Computed values

DFT (PBEsol) run on Ba2SrTi3O9 (P4mm), +1.6% biaxial strain in the (001) plane finished: effective mass of electrons = 0.59 m_e
DFT (r2SCAN) run on monoclinic SbAl5P3As3 (Cm) finished: effective mass of electrons = 0.45 m_e
revPBE run on trigonal MgZn2S2Se (P3m1) finished: effective mass of electrons = 0.17 m_e
DFT (PBEsol) run on rhombohedral AgTaO3 (silver tantalate) (R-3c), uniaxial [0001] strain of -0.75% finished: effective mass of electrons = 0.45 m_e
DFT (r2SCAN) run on rhombohedral NaNbN2 (R-3m), +1% (0001) biaxial strain finished: effective mass of electrons = 0.66 m_e
optB88-vdW run on trigonal GaAl2N3 (P3m1) finished: effective mass of electrons = 0.29 m_e
LAK run on orthorhombic MgSO4 (magnesium sulfate) (Cmcm), -0.5% (001) biaxial strain finished: effective mass of electrons = 0.48 m_e
DFT (PBEsol) run on triclinic ordered Ba0.75Sr0.25MoO4 (P1), +0.75% (010) biaxial strain (remark: doubtful) finished: effective mass of electrons = 2.38 m_e